Compound	Symmetry	System	Method	Formation enthalpy [eV per atom]	experiment
ordered HgTe₀.₂₅S₀.₇₅	Pmn2₁	-	r2SCAN+rVV10	-0.18	-
Ce₂SbTe	P4/mmm	-	r2SCAN+rVV10	-1.56	-
Ca2ZnO3	C2/c	-	r2SCAN	-2.59	-
B-Ta₂O₅	-	-	r2SCAN	-3.09	Ta2O5 (β): formation enthalpy -489 kcal/mol (powder, 298.15 K, combustion bomb calorimetry)
NiAs-type TiSe	-	-	r2SCAN	-1.25	TiSe (phase not stated): formation enthalpy -222 kJ/mol (298.15 K, provisional value, uncertainty 42 kJ/mol, phase homogeneity range uncertain, calorimetry)
Y₄Te₂Se	R3̄m	-	r2SCAN	-1.43	-
LiSr₁₅Cu₈Ir₈O₄₈	P1	-	r2SCAN+U	-1.84	-
HoNiSi	Pnma	-	r2SCAN	-0.86	-
Ca₂PtIrO₆	C2/m	-	r2SCAN	-1.86	-
GdCuW₂O₈	P1̄	-	r2SCAN+U	-2.39	-
CeSi	Pnma	-	r2SCAN+rVV10	-0.73	-
Dy₂InTe	R3̄m	-	r2SCAN+rVV10	-1.04	-
Mn₆Co₅Ga	P3m1	-	r2SCAN	-0.17	-
PbCN2	R-3m	-	r2SCAN+rVV10	0.07	-
Sc₅SiTe₅	C2/m	-	r2SCAN	-1.30	-
MgO	-	-	r2SCAN	-2.96	formation enthalpy -146 kcal/mol (rock salt)
Sc₃ZrO	Pm3̄m	spin-unpolarized	r2SCAN+rVV10	-1.18	-
ordered Mg₀.₅Cd₀.₅Te₀.₅Se₀.₄₃₇₅S₀.₀₆₂₅	P1	-	HSEsol	-0.92	-
AgAlTeS	I2₁2₁2₁	-	r2SCAN	-0.64	-
Ta₁₁VN₁₂	R32	-	r2SCAN	-1.33	-
La₂FeCrO₆	P2₁/c	-	r2SCAN+U	-3.01	-
Ti₇Mo(CO₃)₁₆	P1̄	-	r2SCAN	-1.91	-
Sc₁₇Ir₆ReO₃₆	P1	-	r2SCAN	-2.89	-
Hf₂C	Fd3̄m	-	r2SCAN	-0.77	-